Calculated properties

extra Ga atom in OSG (SiCOH) with a methyl group on every Si, charge 0, mean over cells' lowest sites
functional: DFT-r2SCAN
remark: this method missed its lab check; the glass is a bond-switching model
d_NN of Ga: 2.69 Å

reaction Ru(cyclo[C(CH2CH3)CCHCHCH])(dmpd)* → Ru(dmpd)* + cyclo[C(CH2CH3)CCHCHCH]* on Ru(10-15), dmpd: 2,4-dimethylpentadienyl
functional: harmonic transition-state theory on optB88-vdW//rev-vdW-DF2
remark: the same calculation in rev-vdW-DF2 missed its lab check on barriers
200 °C forward rate constant, log10(k/s⁻¹): 4.8
300 °C forward rate constant, log10(k/s⁻¹): 6.3
400 °C forward rate constant, log10(k/s⁻¹): 7.4
log10 of the reverse rate constant in s⁻¹ at 300 °C, per site at unit coverages: 2.2

bare Mo(110), reaction GaMe3 → GaMe2* + Me* (GaMe3 = trimethylgallium) at a full inhibitor layer of (dimethylamino)trimethylsilane (bound by SiMe3(NMe2) → SiC5H14N* + ½ H2; 2.0 per nm²), 1.54 nm² cell, gas at 10 Pa
functional: transition-state theory on r2SCAN+rVV10
remark: not checked against measurements; from a constrained structure, not a true saddle; the inhibitors move aside, over an unknown barrier; the product can fall back, so it assumes a further step that takes 1 s; the top may be a constrained point on the way into the layer; with estimated vibrations
log10(r_net / s⁻¹) per site at 150 °C, competing reactions neglected: 3.7
log10(r_net / s⁻¹) per site at 250 °C, competing reactions neglected: 3.0
log10(r_net / s⁻¹) per site at 350 °C, competing reactions neglected: 1.2

an extra In atom in hydrogenated amorphous silicon, with 10% H, charge +1, mean over cells
functional: DFT-r2SCAN
remark: not checked against measurements; a learned potential made the glass; a lower path may be missing; a saddle is unconfirmed; may be too low, as a lower state was found
barrier to diffuse 10 Å from its lowest-energy site: 2.67 eV

low-density non-crystalline InGaZnO₄ (mass density 4.75 g/cm³), Ga atom (bonded to 4 O; 3.75 Å from the defect) at an O vacancy holding one H (charge +1; as H on metal; the missing O was bonded to 2 In and 1 Ga; nearest metals Ga at 1.8 Å, In at 2.3 Å, In at 2.4 Å, Ga at 3.3 Å and Zn at 3.4 Å)
functional: DFT-r2SCAN
remark: not checked against measurements; a learned potential made the glass; without the cell's charged background, about 0.2 eV higher per unit of positive charge; with the core hole its sign may differ
Ga 1s BE shift (initial state only) vs. mean Ga BE of the defect-free film: 0.58 eV
Ga 1s binding energy shift in the initial-state approximation, relative to the same atom without the defect: -0.01 eV

TiH(NH₂)* → TiH* + NH₂* on N/Ti-terminated TiN(100)
functional: optB88-vdW//rev-vdW-DF2
remark: the same calculation in rev-vdW-DF2 missed its lab check
E_TS − E_IS, with the adsorbed reactant as initial state: 1.97 eV

bare Cu(111), reaction [C2H5O]* + RuCp2 → C5H5* + [C2H5O]Ru(C5H5) (RuCp2 = bis(cyclopentadienyl)ruthenium) at a full inhibitor layer of ethanol (bound by EtOH → C2H5O* + ½ H2; 4.7 per nm²), 1.48 nm² cell, gas at 10 Pa
functional: transition-state theory on r2SCAN+rVV10
remark: not checked against measurements; a lower path may exist; an inhibitor lifts off the surface, over an unknown barrier; from a constrained structure, not a true saddle; the true top may be higher; with estimated vibrations
log10(r_net / s⁻¹) per site at 150 °C, competing reactions neglected: -28.7
log10(r_net / s⁻¹) per site at 250 °C, competing reactions neglected: -23.2
log10(r_net / s⁻¹) per site at 350 °C, competing reactions neglected: -19.4

baddeleyite (ZrO₂), migration of the H interstitial, path: the lowest for long-range travel within one plane, charge +1
functional: DFT-r2SCAN
remark: not checked against measurements
E_mig: 0.48 eV

magnesium-doped HfO₂ in the polar Pca2_1 phase, Mg on 3.12% of cation sites with compensating V_O on 1.56% of O sites, stress-free, one quasi-random Hf31MgO63 cell, lowest unconstrained path found for polarization reversal in 32 formula units
functional: r2SCAN+rVV10
remark: not checked against measurements
polarization reversal barrier: 54.6 meV per formula unit

Ni/Si-terminated NiSi(111): SiCl₃OC(CH₃)(CHC(CH₃)(O))* -> SiCl₂OC(CH₃)(CHC(CH₃)(O))* + Cl*
functional: harmonic transition-state theory on r2SCAN+rVV10//rev-vdW-DF2
remark: the same calculation in rev-vdW-DF2 missed its lab check on barriers; the surface itself rearranges; the saddle is mainly another motion than the bond's breaking
log10 of the reverse rate constant in s⁻¹ at 300 °C, per site at unit coverages: -11.1

dissociative attachment process e + SF₂ → F⁻ + SF in the gas phase
functional: CCSD(T)//ωB97X-D3(BJ)
remark: not checked against measurements
thermochemical reaction threshold ΔE(0 K): 0.45 eV

the reaction SiBrI3* → SiI3* + Br* on Si-terminated TaSi2(10-12)
functional: RPBE//rev-vdW-DF2
remark: further bonds break past the saddle
saddle-point energy with respect to the gaseous reactant: 0.49 eV

gas-phase DEA channel RuCl₂(CO)₃ + e⁻ → RuCl₂(CO)₂⁻ + CO
functional: PBE0-D3(BJ)//ωB97X-D3(BJ)
remark: not checked against measurements
thermochemical reaction threshold ΔE(0 K): -1.78 eV

oxygen vacancy in amorphous In–Ga–Zn–O (In:Ga:Zn = 1:4:1), 174-atom sample no. 7, Fermi level at the conduction band minimum, against ½O2
functional: HSE06 (relaxed in HSE06)
remark: a learned potential made the glass; not checked against measurements
E_f + E_m (lowest formation energy, long-range migration barrier), q = +2: 4.66 eV

BaGe3 (space group P63/mmc), r2SCAN structure
functional: HSE06 + Boltzmann transport with a constant mean free path
remark: the same calculation in r2SCAN missed its lab check; so anisotropic that a polycrystal's value can lie far from the mean
Hall carrier concentration n_H at 295 K (from the magnitude of the mean R_H): 0.606 ×10²² cm⁻³
Hall mobility per nm of mean free path at 295 K: 5.79 cm2/V·s

the aqueous cleavage of the Si-F bond of Si(SiH3)3-F (a cluster model of silicon after a halogen's etch) by NH3, 3 further explicit waters, etchant at 1 mol/L, associative path
functional: PBE0-D3(BJ)/SMD//B3LYP-D4
remark: this method missed its lab check; the change with temperature is unreliable
log10 of the per-bond transition state theory rate in s⁻¹ at 80 °C in 1 M etchant: 0.0

MoO(OH)₄⁻ (aq), distorted square pyramidal, doublet
functional: ωB97M-V/SMD//B3LYP-D4 with no outer waters
Wiberg index of the molybdenum–oxo bond: 1.70
Wiberg bond order of the Mo–hydroxide bond: 0.65

bare W(110) slab, SiH3(NSi2H6) adsorbed on a full inhibitor layer of (dimethylamino)trimethylsilane (bound by SiMe3(NMe2) → SiC5H14N* + ½ H2; 2.0 per nm²), less one molecule per cell,, 1.48 nm² cell
functional: transition-state theory on rev-vdW-DF2//r2SCAN+rVV10
remark: not checked against measurements; with estimated vibrations
Arrhenius activation energy of molecular desorption at 250 °C: 6.12 eV
log10(k_des/s⁻¹) for molecular desorption at 150 °C: -51.3
log10(k_des/s⁻¹) for molecular desorption at 250 °C: -37.4
log10(k_des/s⁻¹) for molecular desorption at 350 °C: -27.9

zinc blende GaSb (space group F4̄3m, #216), point defect Wᵢ, with the pure elements as reservoirs
functional: DFT-HSE06
remark: an unsure finite-size correction; a lower state may be missing; a hybrid suits this metal reservoir poorly; not checked against measurements
formation energy (E_F = E_g/2): 4.86 eV
stable charge state q at midgap E_F: 1 e
E_f(q = +2, E_F = E_VBM): 4.32 eV
E_f(q = +1, E_F = E_VBM): 4.42 eV
E_f(q = 0, E_F = E_VBM): 4.96 eV

isolated Sc⁰–Pb⁰ atom pair, lowest electronic state found, relative to the separate atoms
functional: scalar-relativistic LDA
remark: not checked against measurements
interaction potential at an internuclear distance of 0.7 Å: 755.0 eV
interaction potential at an internuclear distance of 0.8 Å: 456.1 eV
interaction potential at an internuclear distance of 0.9 Å: 287.6 eV

gaseous PtCl3⁻, singlet, anion of: platinum trichloride
functional: PBE0-D3(BJ)//ωB97X-D3(BJ)
singlet–triplet electronic energy gap (E_T − E_S): 0.33 eV

C (space group Fd-3m), W migration by the interstitial mechanism, path: the lowest for long-range travel, charge 0
functional: DFT-PBEsol
E_mig: 3.83 eV

NEt3 adsorbed on hydroxylated monoclinic HfO2(-111), with 2.3 terminal OH and 2.3 bridging OH per nm², coverage 0.76 per nm², intact
functional: ωB97M-V//r2SCAN+rVV10
remark: not checked against measurements
E_ad (negative values indicate attraction to the surface): -1.23 eV

iPr-dad adsorbed on Ni(111), iPr-dad: 1,4-diisopropyl-1,4-diazabutadiene
functional: r2SCAN+rVV10//rev-vdW-DF2
remark: the same calculation in rev-vdW-DF2 missed its lab check on binding energies
G_ads (harmonic), 10 Pa, 200 °C: -1.66 eV
G_ads (harmonic), 10 Pa, 300 °C: -1.34 eV
G_ads (harmonic), 10 Pa, 400 °C: -1.02 eV

SiOCH, modeled as methylated amorphous SiO₂ with 2.8 Si-CH₃ and 1.4 OH per nm², reaction C-H* + RuO4 → C-(RuO4·H)* at a full inhibitor layer of (dimethylamino)trimethylsilane (bound by SiMe3(NMe2) + H* → SiC3H9* + C2H7N; 0.7 per nm²), 1.45 nm² cell, gas at 10 Pa
functional: transition-state theory on r2SCAN+rVV10
remark: not checked against measurements; one patch of a glass that a learned potential made; the product can fall back, so it assumes a further step that takes 1 s; the slab may have a lower form; with estimated vibrations
log10(r_net / s⁻¹) per site at 150 °C, competing reactions neglected: -8.5
log10(r_net / s⁻¹) per site at 250 °C, competing reactions neglected: -6.8
log10(r_net / s⁻¹) per site at 350 °C, competing reactions neglected: -6.5

O interstitial in amorphous In-Ga-Zn-O (In:Ga:Zn = 4:2:3), at a site where it rests at charge 0 as a peroxide ion, with O bonded to Ga at 1.96 Å, Zn at 2.07 Å, and O bonded to Zn at 2.19 Å, In at 2.29 Å, In at 2.37 Å
functional: HISS
remark: a learned potential made the glass; not checked against measurements, and a related check on crystals missed; a single hole may be bound too weakly; one site in one model
(0/1-) defect level below the bottom of the conduction band: -0.03 eV
(1-/2-) defect level below the bottom of the conduction band: 1.67 eV
(0/1-) defect level above the top of the valence band: 3.22 eV
(1-/2-) defect level above the top of the valence band: 1.52 eV

cubic Ir (space group Fm3̄m, #225), Sn replacing Ir at the coherent twin interface with (111) twin plane
functional: PBEsol on r2SCAN geometries
remark: not checked against measurements
ΔE_seg (site adjacent to the fault plane, nearest position, negative = segregation favored): -0.104 eV
ΔE_seg (most favorable site near the fault, negative = segregation favored): -0.095 eV

Ga vacancy near the buried interface between amorphous Al₂O₃ (top) and amorphous InGaZnO₄ (bottom), 0.4 Å into the amorphous InGaZnO4 from interface 1
functional: HISS
remark: one site in one model; a metastable level in HSE06; the same calculation in HSE06 missed its lab check
trap energy E_T − E_V for the -2/-3 transition, with respect to the a-InGaZnO₄ valence band: 2.02 eV

hydrogenated amorphous silicon, with 10% H (modelled as H12Si108), reaction Si-Si + H2 → Si-H + H-Si of one molecule with one Si-Si bond, at one 2.37 Å bond picked for a low transition state, with the attacked Si bonded to 4 Si, and the leaving Si to 4 Si at angles of 84°, 121° and 131° to the bond
functional: r2SCAN+rVV10
remark: a learned potential made the glass
calculated E_g (Γ point, unreacted cell without the molecule): 1.17 eV
calculated cell bandgap at the Γ point with the molecule adjacent, prior to reaction: 1.15 eV
calculated cell bandgap at the Γ point after the reaction: 1.25 eV

amorphous Al₂O₃ with 7.2 F/nm², reaction Al(PMe3)* + 3 F* → Al vacancy + AlF3(PMe3)(g) at a top Al atom (originally bonded to 2 O and 2 F), 1.11 nm² cell
functional: ωB97M-V//r2SCAN+rVV10
remark: not checked against measurements; one patch of a glass that a learned potential made; the surface is metastable, as it has a lower form
energy to desorb the etch product: 3.22 eV

H/Si(100)-(2×1) at one H per dimer atom, reaction Si-H* + SiH2I2 → Si-I* + SiH3I, 1.18 nm² cell, gas at 10 Pa
functional: transition-state theory on optB88-vdW//r2SCAN+rVV10
remark: r2SCAN+rVV10 missed its lab check on sticking probabilities
log10(r_net / s⁻¹) per site at 150 °C, competing reactions neglected: -10.6
log10(r_net / s⁻¹) per site at 250 °C, competing reactions neglected: -8.6
log10(r_net / s⁻¹) per site at 350 °C, competing reactions neglected: -7.2
log10(r_net / s⁻¹) per site at 450 °C, competing reactions neglected: -6.1

the gas-phase dissociation RhF(NH2) → RhF + NH2
functional: ωB97M-V//ωB97X-D3(BJ)
remark: not checked against measurements; a ground state's spin is unsure
ΔE_diss(0 K): 2.68 eV